Crystal & Space group & Case & Functional & Remark & Result \\
\hline
La2BiO2 & I4/mmm & Rh substituting for Bi, 1 in 5 & r2SCAN & - & density of states within about 0.4 eV of the Fermi level 0.181 states/eV per atom \\
WTi3Mo2C6 & C2/m & - & PBEsol & - & density of states within about 0.4 eV of the Fermi level 0.330 states/eV per atom; shear modulus (Hill average) 224.0 GPa; Young's modulus (Hill average) 545.1 GPa; Poisson's ratio (Hill average) 0.217; longitudinal speed of sound in a polycrystal 8.689 km/s; transverse speed of sound in a polycrystal 5.226 km/s \\
Ca$_{5}$AuZn$_{4}$ & P4/mmm & $\mathrm{Sr_{Ca}}$ (site 2 of 3), doped with 20% strontium & r2SCAN & - & density of states within about 0.4 eV of the Fermi level 0.652 states/eV per atom \\
Ni$_{2}$AuSn & I4/mmm & - & HSE06 & doubtful & density of states within about 0.4 eV of the Fermi level 0.333 states/eV per atom \\
TiPd$_{6}$In & P4/mmm & - & WC & - & density of states within about 0.4 eV of the Fermi level 0.509 states/eV per atom \\
NbRu$_{3}$Co$_{2}$Al$_{4}$ & P4mm & - & PBEsol & - & density of states within about 0.4 eV of the Fermi level 0.648 states/eV per atom \\
SrMg$_{4}$Zn & Pmma & $\mathrm{Ag_{Mg}}$ (next to 6 Mg, 4 Sr and 2 Zn), 1 out of 16 & OFR2 & - & density of states within about 0.4 eV of the Fermi level 0.490 states/eV per atom \\
Pd$_{2}$Te$_{3}$ & P-3m1 & - & HSE06 & - & density of states within about 0.4 eV of the Fermi level 0.434 states/eV per atom \\